formula; symmetry; system; theory; net Bader charge of bromine [e]; QTAIM atomic basin volume of Br [Å^3]
TaN; P-6m2; interstitial Br, most stable site, Br takes a site of N and pushes that atom out, Br next to 6 N and 6 Ta, host N displaced off the lattice sites; r2SCAN meta-GGA; -0.75; 14.5